Calculated properties

Within HSE06 on r2SCAN geometries, an O atom (bonded to 1 In, 2 Ga and 1 Zn; 3.56 Å from the defect) at an O vacancy (charge +2; the missing O was bonded to 1 In, 1 Ga and 2 Zn; nearest metals Zn at 2.1 Å, Zn at 2.3 Å, In at 2.4 Å, Ga at 2.4 Å and Zn at 3.3 Å) in amorphous InGaZnO_x (In/Ga/Zn molar ratio 2/1/3) (remark: such values missed their lab check; a learned potential made the glass) is found to have a ¹⁷O quadrupolar coupling constant C_Q of 2.35 MHz.

Within DFT-r2SCAN, an O atom (neighbours Ga at 1.84 Å (which has 4 O), Ga at 1.85 Å (4 O), Zn at 2.06 Å (5 O); H at 2.27 Å; 2.27 Å from the defect) at an O vacancy with one H 2.9 Å away (charge -1; as H on metal; the missing O was bonded to 3 In; the metals nearest to the vacant site are In at 1.9 Å, In at 1.9 Å, In at 2.0 Å, Zn at 2.9 Å and Ga at 3.5 Å) in a-InGaZnO4 obtained at a quenching rate of 3 K ps⁻¹ (remark: such values missed their lab check; a learned potential made the glass; metals trap two of the electrons, and in HSE06 such forms are almost never as stable as charge +1; includes a lasting rearrangement of the glass) is found to have a ¹⁷O quadrupolar coupling constant C_Q of -3.64 MHz and an EFG tensor asymmetry of 0.75.

An O atom (bonded to 2 In and 2 Zn; 3.44 Å from the defect) at an O vacancy holding one H (charge +1; as H on metal; the missing O was bonded to 2 In and 1 Zn; nearest metals Zn at 1.9 Å, In at 2.2 Å, In at 2.5 Å, Zn at 3.2 Å and In at 3.2 Å) in a-In-Zn-O (cation ratio In:Zn = 5:1) was studied in HSE06 on r2SCAN geometries (remark: such values missed their lab check; a learned potential made the glass), where its ¹⁷O quadrupolar coupling constant C_Q equals 3.48 MHz.

Within LAK on r2SCAN geometries, an O atom (bonded to 4 Zn at 1.99 to 2.06 Å) in amorphous In-Zn oxide (In:Zn = 1:5) (defect-free, quenched sample 6) (remark: such values missed their lab check; a learned potential made the glass) is found to have a ¹⁷O quadrupolar coupling constant C_Q of -3.13 MHz.